Calculated properties

Task: estimate the r2SCAN+rVV10 result for HgGeS in P3m1 ((0001) biaxial strain, ε = -2.4%).
Answer: lowest optical phonon frequency at Γ (imaginary shown as negative) 19.40 cm^-1

Task: estimate the DFT (PBEsol) result for Si7C in I-42m (P = 7.5 GPa).
Answer: lowest optical phonon frequency at Γ (imaginary shown as negative) 135.3 cm^-1, lattice thermal conductivity at 300 K, averaged over x, y and z 69.64 W/(m·K), lattice thermal conductivity κ⊥ (normal to c) at 300 K 74.43 W/(m·K), κL,c(300 K) 60.07 W/(m·K) and isotopically pure lattice thermal conductivity κ_pure at 300 K, averaged over x, y and z 72.48 W/(m·K)

Q: What does DFT (r2SCAN) give for MgY3C in Pm-3m (on the lattice of MgY3O)?
A: The lowest optical phonon frequency at Γ (imaginary shown as negative) is 99.21 cm^-1.

Q: What does DFT (PBEsol) give for TaTiSi2C4 in P3m1?
A: The lowest optical phonon frequency at Γ (imaginary shown as negative) is 71.32 cm^-1.

Q: What does HSEsol give for ZnRh2 intermetallic in Fd-3m?
A: The lowest optical phonon frequency at Γ (imaginary shown as negative) is -123.6 cm^-1.

Task: estimate the hybrid DFT (HSE06) result for MgZnRb2F6 in Fm-3m.
Answer: lowest optical phonon frequency at Γ (imaginary shown as negative) 108.3 cm^-1

Task: estimate the DFT (PBEsol) result for SrZn3Ag2 intermetallic in P6/mmm.
Answer: lowest optical phonon frequency at Γ (imaginary shown as negative) 74.76 cm^-1, phonon-limited in-plane resistivity ρab at 300 K 15.67 μΩ-cm, phonon-limited electrical resistivity ρc at 300 K 10.13 μΩ-cm, electron-phonon coupling constant λ 0.501 and electron MFP at 300 K 8.600 nm

Q: What does PET-OMat-S (machine-learned potential) give for Pd2B (palladium boride) in P63/mmc?
A: The lowest optical phonon frequency at Γ (imaginary shown as negative) is 37.25 cm^-1.

Q: What does DFT (PBEsol) give for infinite-layer SrCuO2 in P4/mmm?
A: The lowest optical phonon frequency at Γ (imaginary shown as negative) is 147.3 cm^-1.

Q: What does DFT (PBEsol) give for Sc2GeC in P63/mmc?
A: The lowest optical phonon frequency at Γ (imaginary shown as negative) is 84.10 cm^-1.

Q: What does PET-OMat-S (machine-learned potential) give for HgS (mercury sulfide) in P63mc?
A: The lowest optical phonon frequency at Γ (imaginary shown as negative) is 15.04 cm^-1.

Q: What does PET-OMAD-S (machine-learned potential) give for Pt2Mo-type MoNi2 ((001) biaxial strain, ε = -4.5%)?
A: The lowest optical phonon frequency at Γ (imaginary shown as negative) is 199.1 cm^-1.

Task: estimate the rev-vdW-DF2 result for HfSeH2 in R3m (biaxially strained by -2.25% in the (0001) plane, cell otherwise fixed).
Answer: lowest optical phonon frequency at Γ (imaginary shown as negative) 172.3 cm^-1

Q: What does hybrid DFT (HSE06) give for Ti2WIn intermetallic in P4/mmm?
A: The lowest optical phonon frequency at Γ (imaginary shown as negative) is 121.4 cm^-1.

Q: What does DFT (PBEsol) give for TiNb2Mo3 intermetallic in Cmm2 ((100) biaxial strain, ε = +3.6%)?
A: The lowest optical phonon frequency at Γ (imaginary shown as negative) is 62.14 cm^-1.

Task: estimate the PET-OMat-S (machine-learned potential) result for ZrTiSi (zirconium titanium silicide) in I4/mmm ((001) biaxial strain, ε = +2.4%).
Answer: lowest optical phonon frequency at Γ (imaginary shown as negative) 127.7 cm^-1

Q: What does HSE06+D3(BJ) give for CdSn3O4 (cadmium tin oxide) in Amm2 (biaxially strained by +2% in the (001) plane, cell otherwise fixed)?
A: The lowest optical phonon frequency at Γ (imaginary shown as negative) is 77.12 cm^-1.

Q: What does DFT (PBEsol) give for BeInAlTeSe3 in P1 (P = 1.5 GPa)?
A: The lowest optical phonon frequency at Γ (imaginary shown as negative) is 65.26 cm^-1.

Task: estimate the DFT (PBEsol) result for CrB-type TaB.
Answer: lowest optical phonon frequency at Γ (imaginary shown as negative) 171.3 cm^-1, electron-phonon coupling constant λ 0.237 and electron MFP at 300 K 17.95 nm

Q: What does DFT (PBEsol) give for ordered MgS0.25Se0.75 in Pm-3m (-1.6% uniaxial strain parallel to [110])?
A: The lowest optical phonon frequency at Γ (imaginary shown as negative) is 78.73 cm^-1.

Q: What does DFT-LDA give for MoOBr2I2 in C2/m ((001) biaxial strain, ε = +0.75%)?
A: The lowest optical phonon frequency at Γ (imaginary shown as negative) is 41.88 cm^-1.

Q: What does DFT (PBEsol) give for Ca2CdTe2S in Immm?
A: The lowest optical phonon frequency at Γ (imaginary shown as negative) is -79.59 cm^-1, the average high-frequency dielectric constant is 7.887 and the long-wavelength refractive index n∞ averaged over polarisation directions is 2.808.

Task: estimate the MACE-MPA-0 (machine-learned potential) result for VRu2 intermetallic in Immm ((100) biaxial strain, ε = +0.8%).
Answer: lowest optical phonon frequency at Γ (imaginary shown as negative) 48.04 cm^-1

Q: What does hybrid DFT (HSE06) give for Cs3LiMoWO8 in P3m1?
A: The lowest optical phonon frequency at Γ (imaginary shown as negative) is 21.56 cm^-1.